DFT results

PBEsol predicts that Li3Ru [P63/mmc, no. 194] has a volume of 13.2 Å³/atom.